Within r2SCAN+D3(BJ), C10H4As2S2 (space group No. 14) is found to have an average nearest-neighbor distance at the 2-coordinate As site of 1.910 Å.
Within DFT-HSE06, Rb2K2AgAuAs2 (space group No. 6) is found to have an average nearest-neighbor distance at the 2-coordinate As site of 2.524 Å.